Calculated properties

Within r2SCAN+rVV10, one Mo atom on free-standing monolayer 1H-MoS2 with Nb in place of one Mo (activated state for permeation through the membrane) is found to have a shortest molybdenum–niobium distance of 3.13 Å and an E$_{def}$ of the sheet of 7.33 eV.